| Compound | Symmetry | Functional | Result |
|---|---|---|---|
| Ca2MgMoN4 | Pmn21, no. 31 | DFT (r2SCAN) | shortest Mo–N bond length 1.83 Å; shortest Mg–N bond length 2.04 Å; shortest Ca–N bond length 2.27 Å |
| ScIrZn2 | Pmmn, no. 59 | DFT (r2SCAN) | C_abs/V of a small sphere in water (400–700 nm) 10 μm²/μm³; C_abs/V of a small sphere in water (700–1350 nm) 8.2 μm²/μm³ |
| Rb3Pm3PaS8 | R-3m, no. 166 | r2SCAN+rVV10 | electron effective mass for density of states calculations 0.49 m_0; effective density of states in the conduction band at 300 K 8.6e+18 cm⁻³; energy separation to the next conduction band of the same spin 0.20 eV; spin splitting between the conduction band edges 0.08 eV; density of states effective mass of holes 8.6 m_0; effective valence band density of states (300 K) 6.3e+20 cm⁻³ |
| Li3V5O10 | P-1, no. 2 | r2SCAN+U | electron effective mass for density of states calculations 5.8 m_0; effective density of states in the conduction band at 300 K 3.5e+20 cm⁻³; energy separation to the next conduction band of the same spin 0.07 eV; effective mass of a hole (m*h) 14 m_0; density of states effective mass of holes 12 m_0; effective valence band density of states (300 K) 1e+21 cm⁻³ |